Simulation summary

F_O defect in amorphous InGaZnO4 with a low mass density of 5.24 g cm⁻³, site-averaged value by DD-PBE0 (remark: a learned potential made the glass; not checked against measurements) => reaction energy ΔE for V_O (charge 0) + ½F2 → filled site (charge +1) with E_F at the conduction band minimum (negative if favourable) -3.81 eV, reaction energy ΔE for V_O (charge +2) + ½F2 → filled site (charge +1) with E_F at the conduction band minimum (negative if favourable) -5.24 eV